## Ni6AlSb in P4/mmm, No. 123
hybrid DFT (HSE06) results
theoretical band gap: 0.00 eV

## C10H8N2S2 in P2_1/c, No. 14
hybrid DFT (HSE06) results
theoretical band gap: 3.61 eV

## CsGdCoO3 in Cmcm, No. 63
hybrid DFT (HSE06) results
theoretical band gap: 2.54 eV

## BaEuAg2Te2F2 in P4mm, No. 99
DFT (r2SCAN) results
theoretical band gap: 0.53 eV

## Na6O(AsO4)Br in F-43m, No. 216
hybrid DFT (HSE06) results
theoretical band gap: 3.58 eV

## Sr3Ir4Si4 in I-43m, No. 217
DFT (r2SCAN) results
theoretical band gap: 0.00 eV

## AmB4O8 in C2/c, No. 15
DFT (r2SCAN) results
theoretical band gap: 0.54 eV

## KAgFe2Cl8 in P-3m1, No. 164
r²SCAN+U+rVV10 results
theoretical band gap: 2.05 eV

## LiHfF5 in C2/c, No. 15
hybrid DFT (HSE06) results
theoretical band gap: 9.29 eV

## AgMn2I6 in P-31m, No. 162
hybrid DFT (HSE06) results
theoretical band gap: 0.00 eV

## Ag2AuNpCl8 in P-1
hybrid DFT (HSE06) results
theoretical band gap: 1.57 eV

## Na3V5O14 in P31m
hybrid DFT (HSE06) results
theoretical band gap: 3.64 eV

## La2CuInSe5 in Pnma
hybrid DFT (HSE06) results
theoretical band gap: 1.33 eV

## Ru2Rh4Pt3 in C2/m, No. 12
hybrid DFT (HSE06) results
theoretical band gap: 0.00 eV

## HgUCl4 in C2/c, No. 15
hybrid DFT (HSE06) results
theoretical band gap: 1.57 eV

## Y2Rh2Al3 in C2/m, No. 12
DFT (r2SCAN) results
theoretical band gap: 0.00 eV